Computed values

| Compound | Symmetry | System | Method | Remark | Result |
|---|---|---|---|---|---|
| wurtzite AlN with Sc on 16.7% of the cation sites | - | (0001) film at +2% biaxial strain, one quasi-random Al40Sc8N48 cell, single domain | DFT (r2SCAN) | not checked against measurements | d33,f along the film normal 10.60 pm/V |
| Ge(100)-(2×1), with one OH and one H on each dimer, and every OH on the same side of the row | - | band of the skeletal bend at Ge bonded to three Ge and O (mixed with the Hf-O stretch of OH bonded to Ge and Hf; antisymmetric Hf-Cl stretch of Cl bonded to Hf; one mode per cell) at the reacting site after the step O-H* + HfCl4 → O-HfCl3* + HCl, 1.3 nm² cell | DFT (PBEsol) | not checked against measurements; the product may have lower forms | IR intensity per cell with the field normal to the surface 1.3 km/mol |
| a-SiO2 with 4.1 Si-CH3 groups/nm² | - | etch step (*O)3Si(CH3) + HF(g) + H2O(g) → (*O)2SiF(CH3) + *OH + H2O(g) (HF breaking the Si-O back bond, with H2O as the proton's relay), surface Si with pre-reaction bonds to O of 1.61, 1.64 and 1.66 Å and to C of 1.84 Å, of which the 1.66 Å one breaks, lateral cell area 1.45 nm² | RPBE//r2SCAN+rVV10 | not checked against measurements; may include the release of crowding strain; one patch of a glass that a learned potential made; one site of one small amorphous model | reaction energy ΔEr (free reactants → free products) -1.71 eV; reaction energy from separated reactants to adsorbed products -1.96 eV |
| ZnO | - | point defect C_i, in the lowest-lying minimum on its diffusion path | hybrid DFT (HSE06) | a rival form or path lies close; not checked against measurements | P_min (q = +2, EF at VBM), lowest principal value of the elastic dipole tensor Pij (P > 0 for expansion) 14.9 eV; median eigenvalue of Pij for q = +2 and EF = Ev (positive = lattice expansion) 20.4 eV; maximum principal elastic dipole, charge +2, EF − E_VBM = 0 (positive for expansion) 28.7 eV |
| gaseous AlC8ClH19N in the saturated vapor over solid Al2(NEt2)2(tBu)2Cl2 | - | molecular crystal, space group P-1, 1 formula unit per primitive cell, hypothetical packing copied from the Ga analogue | PBE0-D4//rev-vdW-DF2 | the same calculation in rev-vdW-DF2 missed its lab check on differences between like compounds; melting and decomposition are ignored; this method overstates metal-organics' vapor pressures, on average over tenfold | gas-phase mole fraction at the 1 Torr saturation temperature 5.5e-09 |
| monoclinic B4C | Cm, monoclinic | point defect Cl_C, substitutional site 2a, coordination number 4 with B ligands, mean bond length at the site 1.56 Å | r2SCAN with HSE06 band edges | the host's gap may be too narrow | (2+/1+) defect level above the top of the valence band 1.28 eV; (2+/1+) defect level below the bottom of the conduction band 2.52 eV; (1+/0) defect level above the top of the valence band 2.20 eV; (1+/0) defect level below the bottom of the conduction band 1.60 eV |
| wurtzite Al0.75Sc0.25N with Zr on 6.25% of the cation sites and compensating vacancies on 2.08% of the cation sites | - | (0001) film at -3% biaxial strain, one quasi-random Al32Sc12Zr3N48 cell, single domain | r2SCAN+rVV10 | - | frozen-ion piezoelectric stress coefficient e33 -0.62 C/m²; internal-strain contribution to the piezoelectric constant e33 2.48 C/m²; clamped-ion elastic stiffness C33 420 GPa |
| a-InGaZnO4 (cooling rate 3 K/ps) | - | Ga atom (with a share of the trapped electrons; neighbours O at 1.93, 2.03, 2.03 and 2.07 Å; nearest metal Ga at 2.60 Å; 1.21 Å from the defect) at an O vacancy holding one H (charge -1; as H on metal; the missing O was bonded to 1 In, 1 Ga and 2 Zn; nearest metals Ga at 1.2 Å, Ga at 1.7 Å, Ga at 2.8 Å, Zn at 3.0 Å and In at 3.3 Å) | DFT (r2SCAN) | not checked against measurements; a learned potential made the glass; it may ionize in a larger cell; metals trap two of the electrons, and in HSE06 such forms are almost never as stable as charge +1; without the cell's charged background, about 0.2 eV higher per unit of positive charge; with the core hole its sign may differ | initial-state ΔBE(Ga 1s) vs. the Ga mean in the defect-free film 0.08 eV; Ga 1s binding energy shift in the initial-state approximation, relative to the same atom without the defect 0.01 eV |
| cubic diamond (C) | - | point defect Y_C, uncharged, spin moment 1 μB per defect, 1e20 defects per cm³ | r2SCAN + T-matrix and Boltzmann transport | this method missed its lab check; leaves out scattering by the defect's spin or reorientation; rough, as a distortion around the defect is nearly unstable | mean phonon-defect scattering rate τ⁻¹ at 4 THz from the mass perturbation VM alone 2.7 ns⁻¹; mean phonon-defect scattering rate τ⁻¹ at 6 THz from the mass perturbation VM alone 29 ns⁻¹; mean phonon-defect scattering rate τ⁻¹ at 8 THz from the mass perturbation VM alone 410 ns⁻¹; mean phonon-defect scattering rate τ⁻¹ at 12 THz from the mass perturbation VM alone 160 ns⁻¹; mean phonon-defect scattering rate τ⁻¹ at 16 THz from the mass perturbation VM alone 67 ns⁻¹; mean phonon-defect scattering rate τ⁻¹ at 24 THz from the mass perturbation VM alone 76 ns⁻¹ |
| cubic Al2Ca | Fd-3m, cubic | point defect C_i | r2SCAN + defect scattering theory | not checked against measurements | Δρ0/c in the dilute limit 15.7 μΩ cm per at.% |
| monoclinic HfO2 | P21/c | In on Hf's site next to a vacancy of O, charge +2, spin 1/2, on the O site with 3 Hf at a mean 2.08 Å, about C1 symmetry, nucleus: In with 6 O at 2.09 to 2.22 Å, part of the defect, 2.2 Å from the atom with the most spin | PBEsol on HSE06 geometries | - | spin density integrated over the atom's Voronoi cell -0.003 electrons |
| the gas-phase dissociation LaCl3(NHMe2)⁺ (in loosely held pieces) → LaCl3 + HNMe2⁺ | - | - | ωB97M-V//ωB97X-D3(BJ) | not checked against measurements | energy change on dissociation at 0 K 0.78 eV |
| parallel bilayer of ZrS2 on H-MoTe2 in AbA CaB stacking | - | stacking listed bottom to top, anions in uppercase, layers strained to a common in-plane lattice constant | r2SCAN+rVV10 | not checked against measurements; rough, as the gap is nearly or fully closed | valence band edge Ev(K) relative to the vacuum above the top surface -5.418 eV; contribution of layer 1 from the bottom to the valence band maximum 100 %; contribution of layer 2 from the bottom to the valence band maximum 0.00 %; CBM energy at the M point referenced to the top-surface vacuum level -5.414 eV; fraction of the CBM probability density in layer 1 from the bottom 0.00 %; fraction of the CBM probability density in layer 2 from the bottom 100 % |
| the gas-phase dissociative electron attachment e⁻ + NbO(NH2) → NbO + NH2⁻ | - | - | r2SCAN-D4//ωB97X-D3(BJ) | not checked against measurements | thermochemical threshold Eth(0 K) 3.02 eV |
| amorphous Al2O3 with 7.2 OH per nm² | - | reaction O-H* + MoO2Cl2 → O-MoO2Cl* + HCl at a full inhibitor layer of 1,2,4-triazole (bound by triazole + OH* → C2H2N3* + H2O; 2.7 per nm²), less one molecule per cell,, 1.11 nm² cell | HSE06-D3(BJ)//r2SCAN+rVV10 | not checked against measurements; one patch of a glass that a learned potential made; the slab has a lower form | transition-state level, with the zero of energy at the separated reactants -0.85 eV; activation energy from the adsorbed state 0.70 eV; net reaction energy with reactants and products at infinite separation -0.88 eV |
| InP(110) slab, initially bare, with Cl surface coverage of 5.4 atoms per square nanometre | - | 1.47 nm² supercell | r2SCAN+rVV10 | a rebuilt layer, which a real surface needn't reach; from a provisional projection | ⟨ICOHP⟩ of Cl–In bonds, added Cl bound to 1 In -5.69 eV; ICOBI_avg (Cl–In) for added Cl with 1 Cl–In bonds 0.86 |